DFT results

formula & symmetry & case & theory & energy of substitution [eV] \\
\hline
ferroelectric NbLiO3 & R3c, #161 & Se at the Nb position (Se(Nb)), 1 in 8 & hybrid DFT (HSE06) & 9.1 \\